RPBE//rev-vdW-DF2 gives Hf(CH3O)(CH3) adsorbed on Si-terminated HfSi(210) (axes b < c < a) (remark: the same calculation in rev-vdW-DF2 missed its lab check) a formation energy relative to Hf(s), CH4(g), H2O(g) and H2(g) of 0.63 eV.